Simulation summary

| Formula | Symmetry | Method | Result |
|---|---|---|---|
| Al₃Zn₄AgLa₂ | P4̄m2 | DFT (r2SCAN) | electron occupation of the 3d subshell per zinc atom 9.9; occupied Zn 3d band centre relative to EF -7.40 eV; electron occupation of the 3p subshell per aluminum atom 2.9; occupied Al 3p band centre relative to EF -2.32 eV |
| Pt2TaGa | P63/mmc | DFT (r2SCAN) | electron occupation of the 5d subshell per platinum atom 8.8; occupied Pt 5d band centre relative to EF -4.87 eV; electron occupation of the 5d subshell per tantalum atom 3.8; occupied Ta 5d band centre relative to EF -3.58 eV; electron occupation of the 4s subshell per gallium atom 1.2; occupied Ga 4s band centre relative to EF -8.19 eV |
| InCu₅Si | P4/mmm | DFT (r2SCAN) | electron occupation of the 3d subshell per copper atom 9.7; occupied Cu 3d band centre relative to EF -3.40 eV; electron occupation of the 5s subshell per indium atom 1.3; occupied In 5s band centre relative to EF -6.48 eV; electron occupation of the 5p subshell per indium atom 2.9; occupied In 5p band centre relative to EF -3.51 eV |
| ThV2Al20 | Fd-3m | DFT (r2SCAN) | electron occupation of the 6d subshell per thorium atom 3.2; occupied Th 6d band centre relative to EF -3.41 eV; electron occupation of the 5f subshell per thorium atom 0.8; occupied Th 5f band centre relative to EF -1.02 eV; electron occupation of the 3d subshell per vanadium atom 4.3; occupied V 3d band centre relative to EF -2.18 eV |
| MgPd6Al | P4/mmm | DFT (r2SCAN) | electron occupation of the 4d subshell per palladium atom 9.4; occupied Pd 4d band centre relative to EF -2.71 eV; electron occupation of the 3p subshell per aluminum atom 2.0; occupied Al 3p band centre relative to EF -3.84 eV |
| Pt₂La₅Sb | I4/mcm | DFT (r2SCAN) | electron occupation of the 5d subshell per lanthanum atom 2.1; occupied La 5d band centre relative to EF -2.02 eV; electron occupation of the 4f subshell per lanthanum atom 0.2; occupied La 4f band centre relative to EF -1.92 eV; electron occupation of the 5d subshell per platinum atom 8.8; occupied Pt 5d band centre relative to EF -3.59 eV |
| MgNi4O8 | R-3m | r2SCAN+U | electron occupation of the 3d subshell per nickel atom 8.0; nickel 3d band centre (filled states only, valence band top at zero) -3.42 eV; electron occupation of the 2p subshell per oxygen atom 4.9; oxygen 2p band centre (filled states only, valence band top at zero) -3.11 eV |
| Pt₂RhMg₆ | P3̄m1 | DFT (r2SCAN) | electron occupation of the 4d subshell per rhodium atom 9.0; occupied Rh 4d band centre relative to EF -2.15 eV; electron occupation of the 5d subshell per platinum atom 9.4; occupied Pt 5d band centre relative to EF -3.55 eV |